Computed values

wurtzite gallium mononitride, Ga monovacancy next to interstitial F, μ_tot(q = +1) = 1 μB, μ_tot(q = 0) = 2 μB by HISS + one-dimensional multiphonon theory with HSE06 coupling (remark: the spin is unsure; may be a broken-symmetry spin state; the same atoms are lower as another defect; such values missed their lab check badly, and real capture can be far faster) → direct multiphonon capture cross-section at 300 K (hole capture at charge 0) 8.8e-18 cm²
Ca and Ti co-doped wurtzite Al0.67Sc0.33N (8.33% and 8.33% of cation sites, respectively), no applied stress, one SQS realization with cell contents Al24Sc16Ti4Ca4N48, uniformly poled (one domain) by r²SCAN+rVV10 (remark: this method missed its lab check; uncertain, as one strain is very soft; functionals disagree widely) → piezoelectric constant d33 41.8 pm/V
Au (Fm-3m), dissolved Li by r²SCAN (remark: this method missed its lab check on differences between solutes) → equilibrium activation energy of diffusion by vacancies, from its most stable site 0.98 eV
adsorbed Ni monomer on compressively strained Al(111) (1.5%, biaxial) by transition-state theory on RPBE with r²SCAN+rVV10's prefactor (remark: not checked against measurements; the prefactor is assumed, and may be tenfold off) → rate per path of exchange with a surface atom (25 °C) 57000 s⁻¹, rate per path of exchange with a surface atom (100 °C) 2e+06 s⁻¹, rate per path of exchange with a surface atom (250 °C) 1.2e+08 s⁻¹, rate per path of exchange with a surface atom (400 °C) 1.1e+09 s⁻¹